Calculated properties

Q: What does LAK + Boltzmann transport with a constant mean free path give for MgHg (Pm-3m) (r2SCAN structure) (remark: the same calculation in r2SCAN missed its lab check; the mean Hall coefficient's sign depends on the scattering that is assumed)?
A: The ordinary Hall coefficient for ω_cτ ≪ 1 at 295 K (R_H < 0 for electrons) is -0.249 ×10⁻¹⁰ m³/C.

Task: estimate the LAK + Boltzmann transport with a constant relaxation time result for fcc potassium (relaxed using the r2SCAN functional) (remark: the same calculation in r2SCAN missed its lab check on Hall coefficients for a constant mean free path).
Answer: ordinary Hall coefficient for ω_cτ ≪ 1 at 295 K (R_H < 0 for electrons) -4.80 ×10⁻¹⁰ m³/C

Q: What does r2SCAN + spin-orbit coupling + Boltzmann transport with a constant relaxation time give for CsCl-type LaTl (Pm-3m) (r2SCAN structure) (remark: the same calculation in r2SCAN missed its lab check on Hall coefficients for a constant mean free path; the mean Hall coefficient's sign depends on the scattering that is assumed)?
A: The ordinary Hall coefficient for ω_cτ ≪ 1 at 295 K (R_H < 0 for electrons) is -11.3 ×10⁻¹⁰ m³/C.

Q: What does r2SCAN + Boltzmann transport with a constant relaxation time give for BiPb3Pt (No. 136) (relaxed using the r2SCAN functional) (remark: this method missed its lab check on Hall coefficients for a constant mean free path; without dispersion, so weakly bound layers or chains may lie too far apart; the mean Hall coefficient's sign depends on the scattering that is assumed)?
A: The low-field Hall coefficient R_0 for H ∥ a at T = 295 K is -1.22 ×10⁻¹⁰ m³/C, the R_H (ordinary, B → 0, B ∥ c, T = 295 K, negative if electron-like) is -2.59 ×10⁻¹⁰ m³/C and the ordinary Hall coefficient R_0 in the weak-field limit at 295 K, averaged over directions (negative for electron-like carriers) is -1.67 ×10⁻¹⁰ m³/C.

Task: estimate the r2SCAN + Boltzmann transport with a constant relaxation time result for Bi3CuZr5 (No. 193) (relaxed using the r2SCAN functional) (remark: this method missed its lab check on Hall coefficients for a constant mean free path; so anisotropic that a polycrystal's value can lie far from the mean).
Answer: low-field Hall coefficient R_0 for H ∥ a at T = 295 K 4.04 ×10⁻¹⁰ m³/C, R_H (ordinary, B → 0, B ∥ c, T = 295 K, negative if electron-like) -9.63 ×10⁻¹⁰ m³/C and ordinary Hall coefficient R_0 in the weak-field limit at 295 K, averaged over directions (negative for electron-like carriers) -0.520 ×10⁻¹⁰ m³/C

Task: estimate the LAK + Boltzmann transport with a constant relaxation time result for SnRhHf (No. 190) (relaxed using the r2SCAN functional) (remark: the same calculation in r2SCAN missed its lab check on Hall coefficients for a constant mean free path; so anisotropic that a polycrystal's value can lie far from the mean).
Answer: low-field Hall coefficient R_0 for H ∥ a at T = 295 K -6.90 ×10⁻¹⁰ m³/C, R_H (ordinary, B → 0, B ∥ c, T = 295 K, negative if electron-like) -14.8 ×10⁻¹⁰ m³/C and ordinary Hall coefficient R_0 in the weak-field limit at 295 K, averaged over directions (negative for electron-like carriers) -9.55 ×10⁻¹⁰ m³/C

Q: What does r2SCAN + spin-orbit coupling + Boltzmann transport with a constant mean free path give for Al2Pd (No. 225) (relaxed using the r2SCAN functional) (remark: the same calculation in r2SCAN missed its lab check)?
A: The ordinary Hall coefficient for ω_cτ ≪ 1 at 295 K (R_H < 0 for electrons) is 0.539 ×10⁻¹⁰ m³/C.

Task: estimate the PBEsol + Boltzmann transport with a constant relaxation time result for MoHfSi (No. 62) (DFT-r2SCAN optimised structure, b_0 < a_0 < c_0) (remark: the same calculation in r2SCAN missed its lab check on Hall coefficients for a constant mean free path; a component's sign depends on the scattering that is assumed).
Answer: low-field Hall coefficient R_0 for H ∥ a at T = 295 K -2.61 ×10⁻¹⁰ m³/C, ordinary low-field Hall coefficient R_H for B ∥ b at 295 K (negative for electrons) -6.53 ×10⁻¹⁰ m³/C, R_H (ordinary, B → 0, B ∥ c, T = 295 K, negative if electron-like) -0.109 ×10⁻¹⁰ m³/C and ordinary Hall coefficient R_0 in the weak-field limit at 295 K, averaged over directions (negative for electron-like carriers) -3.08 ×10⁻¹⁰ m³/C

Q: What does PBEsol + Boltzmann transport with a constant relaxation time give for Zr2Mg (No. 166) (relaxed using the r2SCAN functional) (remark: the same calculation in r2SCAN missed its lab check on Hall coefficients for a constant mean free path; the mean Hall coefficient's sign depends on the scattering that is assumed; so anisotropic that a polycrystal's value can lie far from the mean)?
A: The low-field Hall coefficient R_0 for H ∥ a at T = 295 K is -3.72 ×10⁻¹⁰ m³/C, the R_H (ordinary, B → 0, B ∥ c, T = 295 K, negative if electron-like) is -5.26 ×10⁻¹⁰ m³/C and the ordinary Hall coefficient R_0 in the weak-field limit at 295 K, averaged over directions (negative for electron-like carriers) is -4.23 ×10⁻¹⁰ m³/C.

Task: estimate the r2SCAN + spin-orbit coupling + Boltzmann transport with a constant mean free path result for Ir2Lu (No. 227) (relaxed using the r2SCAN functional) (remark: the same calculation in r2SCAN missed its lab check; the mean Hall coefficient's sign depends on the scattering that is assumed).
Answer: ordinary Hall coefficient for ω_cτ ≪ 1 at 295 K (R_H < 0 for electrons) 0.292 ×10⁻¹⁰ m³/C

Q: What does r2SCAN + spin-orbit coupling + Boltzmann transport with a constant mean free path give for AlPt2 (No. 62) (DFT-r2SCAN optimised structure, b_0 < a_0 < c_0) (remark: the same calculation in r2SCAN missed its lab check; a component's sign depends on the scattering that is assumed)?
A: The low-field Hall coefficient R_0 for H ∥ a at T = 295 K is 1.34 ×10⁻¹⁰ m³/C, the ordinary low-field Hall coefficient R_H for B ∥ b at 295 K (negative for electrons) is 4.49 ×10⁻¹⁰ m³/C, the R_H (ordinary, B → 0, B ∥ c, T = 295 K, negative if electron-like) is -0.006 ×10⁻¹⁰ m³/C and the ordinary Hall coefficient R_0 in the weak-field limit at 295 K, averaged over directions (negative for electron-like carriers) is 1.94 ×10⁻¹⁰ m³/C.

Task: estimate the HSE06 + Boltzmann transport with a constant mean free path result for B2 ZnSc (relaxed using the r2SCAN functional) (remark: the same calculation in r2SCAN missed its lab check; the mean Hall coefficient's sign depends on the scattering that is assumed).
Answer: ordinary Hall coefficient for ω_cτ ≪ 1 at 295 K (R_H < 0 for electrons) 1.28 ×10⁻¹⁰ m³/C

Q: What does LAK + Boltzmann transport with a constant relaxation time give for CdAuLa (No. 189) (relaxed using the r2SCAN functional) (remark: the same calculation in r2SCAN missed its lab check on Hall coefficients for a constant mean free path; a component's sign depends on the scattering that is assumed)?
A: The low-field Hall coefficient R_0 for H ∥ a at T = 295 K is 1.15 ×10⁻¹⁰ m³/C, the R_H (ordinary, B → 0, B ∥ c, T = 295 K, negative if electron-like) is 7.76 ×10⁻¹⁰ m³/C and the ordinary Hall coefficient R_0 in the weak-field limit at 295 K, averaged over directions (negative for electron-like carriers) is 3.35 ×10⁻¹⁰ m³/C.

Task: estimate the r2SCAN + spin-orbit coupling + Boltzmann transport with a constant relaxation time result for rock-salt palladium hydride (relaxed using the r2SCAN functional) (remark: the same calculation in r2SCAN missed its lab check on Hall coefficients for a constant mean free path; the lattice has imaginary phonons at 295 K in one or more functionals).
Answer: ordinary Hall coefficient for ω_cτ ≪ 1 at 295 K (R_H < 0 for electrons) -0.712 ×10⁻¹⁰ m³/C

Q: What does PBEsol + Boltzmann transport with a constant relaxation time give for Sn6Ru3Ba (No. 63) (relaxed using the r2SCAN functional, c the shortest axis and b the longest) (remark: the same calculation in r2SCAN missed its lab check on Hall coefficients for a constant mean free path; so anisotropic that a polycrystal's value can lie far from the mean)?
A: The low-field Hall coefficient R_0 for H ∥ a at T = 295 K is -12.5 ×10⁻¹⁰ m³/C, the ordinary low-field Hall coefficient R_H for B ∥ b at 295 K (negative for electrons) is 9.84 ×10⁻¹⁰ m³/C, the R_H (ordinary, B → 0, B ∥ c, T = 295 K, negative if electron-like) is 26.9 ×10⁻¹⁰ m³/C and the ordinary Hall coefficient R_0 in the weak-field limit at 295 K, averaged over directions (negative for electron-like carriers) is 8.07 ×10⁻¹⁰ m³/C.

Q: What does r2SCAN + Boltzmann transport with a constant relaxation time give for LaPtGa (Pnma) (r2SCAN structure, axes b < a < c) (remark: this method missed its lab check on Hall coefficients for a constant mean free path; the mean Hall coefficient's sign depends on the scattering that is assumed)?
A: The low-field Hall coefficient R_0 for H ∥ a at T = 295 K is 3.77 ×10⁻¹⁰ m³/C, the ordinary low-field Hall coefficient R_H for B ∥ b at 295 K (negative for electrons) is -2.36 ×10⁻¹⁰ m³/C, the R_H (ordinary, B → 0, B ∥ c, T = 295 K, negative if electron-like) is 3.26 ×10⁻¹⁰ m³/C and the ordinary Hall coefficient R_0 in the weak-field limit at 295 K, averaged over directions (negative for electron-like carriers) is 1.55 ×10⁻¹⁰ m³/C.